Simulation summary

[DFT (PBEsol)] Cd2Zn2Mg2SSe5 in P3m1 (remark: doubtful: it includes the strain energy of another functional's geometry): energy of mixing ΔE_mix (reference states: Mg2Zn4SSe5 and Mg2Cd4SSe5, both in space group P3m1) = 19.34 meV atom⁻¹